Computed values

wurtzite GaN (P63mc), Ni on Ga's site, charge -1, spin 1, about C1 symmetry, nucleus: Ga with 4 N at 1.90 to 1.96 Å, 3.15 Å from the atom with the most spin by PBEsol on HSE06 geometries -> quadrupole coupling eQVzz/h of ⁶⁹Ga -11.5 MHz, net spin on the atom (in its Voronoi cell) 0.006 electrons